First-principles data

PET-MAD-S 1.6+D3(BJ) (machine-learned potential) predicts that K₂CdThTe₃S [Pm] has an elastic Debye temperature of 172.0 K.

PET-MAD-S 1.6 (machine-learned potential) gives K4H3Br [Pmmm] an elastic Debye temperature of 256.8 K.